Simulation summary

Compound  System  Method  Remark  Result
amorphous InGaZnO4 of low density (5.53 g/cm³)  O atom (bonded to 1 In, 1 Ga and 2 Zn; 3.33 Å from the defect) at interstitial H (charge -1; as H on metal; nearest metals Zn at 1.6 Å, Zn at 1.7 Å, In at 3.2 Å, In at 3.4 Å and Zn at 3.4 Å)  DFT-r2SCAN  such values missed their lab check; a learned potential made the glass; usually not the lowest form at this charge  oxygen-17 quadrupolar coupling C_Q 1.35 MHz; asymmetry ηQ of the quadrupole coupling tensor 0.27
hydroxylated α-cristobalite SiO2(101) (single silanols, 4.9 OH/nm²)  band of the antisymmetric deformation of CH3 bonded to C (12 modes per cell) at the reacting site after the step O-H* + Mo(NtBu)2(NMe2)2 → O-Mo(NtBu)2(NMe2)* + HNMe2, 1.6 nm² supercell  r2SCAN+rVV10  such values missed their lab check in r2SCAN+rVV10; the product may have lower forms  intensity-weighted average harmonic wavenumber 1485 cm⁻¹; harmonic wavenumber ν̃ of the deuterated analogue (D instead of H) 1064 cm⁻¹